First-principles data

a Mg2Te3O8(201) slab [#15] (top layer Te (out of MgTe), then O, O, O, O, Mg (out of MgTe), Te, MgTe, O, O, O, O, O, O, O, O, MgTe and Te) was studied in r²SCAN, where its surface relaxation Δz of the outer Te atoms (relative to the slab center, outward positive) equals 0.01 Å.
a HfZr2NiIr2Ga3(010) slab [#38] (top layer Zr, then Ir) was studied in r²SCAN, where its surface relaxation Δz of the outer Zr atoms (relative to the slab center, outward positive) equals -0.21 Å.